Simulation summary

Within SevenNet-l3i5 (machine-learned potential), the (100) surface of LaScAl2O6 (No. 44) (5.3 Å thin film) (remark: doubtful: the cells may differ in a second way, such as a distortion that only some of them made, so their differences needn't come from the stated change) is found to have a surface energy of 0.95 J/m2.

Within r2SCAN+rVV10, the (10-10) surface of D019 Ni3Sn (13.6 Å thin film) (remark: doubtful: it includes the strain energy of another functional's geometry) is found to have a surface energy of 1.77 J/m2.

The (110) surface of Ti3Mo2Al (No. 123) (9.1 Å thin film) was studied in SCAN+rVV10 (remark: doubtful: it includes the strain energy of another functional's geometry), where its surface energy equals 2.45 J/m2.

Within HSEsol, the (110) surface of Co5CuGa4 (No. 123) (8.0 Å thin film) (remark: doubtful: it includes the strain energy of another functional's geometry) is found to have a surface energy of 0.91 J/m2.

The (100) surface of AgAl (No. 129) (7.1 Å thin film) was studied in PET-OMAD-S (machine-learned potential), where its surface energy equals 1.17 J/m2.

The (100) surface of BaAu3Ge (No. 107) (9.5 Å thin film) was studied in PET-OMAD-S (machine-learned potential), where its surface energy equals 0.67 J/m2.

Within DFT (r2SCAN), the (100) surface of FePdP (No. 129) (9.0 Å thin film) is found to have a surface energy of 1.24 J/m2.

The (11-20) surface of ScSH (No. 187) (3.5 Å thin film) was studied in WC, where its surface energy equals 1.06 J/m2.